Calculated properties

HSE06 on r2SCAN+rVV10 geometries gives a freestanding HfO<sub>2</sub> thin film with (111) surfaces and 3 cation layers derived from the cubic P-43m structure (clean slab with symmetry constraints) (remark: not checked against measurements; keeps its phase only while its symmetry is held) a surface energy (mean of both faces) of 1.12 J/m², an energy relative to the bulk monoclinic (P21/c) phase of 701.9 meV per cation and a magnitude of the difference between its faces' vacuum levels of 0.03 eV.

r2SCAN+rVV10 predicts that a free-standing (001) film of 4 cation layers cut from non-polar orthorhombic (Pbcn) Hf0.5Zr0.5O2 (indexed on a 5.0 × 5.7 × 5.2 Å cell, Hf and Zr in alternate planes, bare) (remark: not checked against measurements) has a surface energy (mean of both faces) of 1.92 J/m², an energy relative to the bulk monoclinic (P21/c) phase of 976.7 meV per cation, an energy of the crystal that it was cut from relative to the bulk monoclinic (P21/c) phase of 131.8 meV per cation and a magnitude of the difference between its faces' vacuum levels of 0.00 eV.

r2SCAN+rVV10 predicts that a free-standing (001) slab of polar orthorhombic (Pca21) ZrO<sub>2</sub> with 6 cation layers (polar along c, F⁻ addition (positive face) paired with O-to-F exchange (negative face), 1 of each per cell, in-plane area 27 Å²) (remark: not checked against measurements) has a surface energy (mean of both faces, relative to the crystal and free HF and H2O at 0 K) of 1.19 J/m², an energy relative to the bulk monoclinic (P21/c) phase and free HF and H2O at 0 K of 366.3 meV per cation, an energy of the crystal that it was cut from relative to the bulk monoclinic (P21/c) phase of 34.8 meV per cation and a vacuum level at the polarization's positive face minus that at its negative face of -1.08 eV.